Calculated properties

- rhombohedral RbGeH3 in R3m, no. 160: PBEsol lowest optical phonon frequency at Γ (imaginary shown as negative) 48.99 cm-1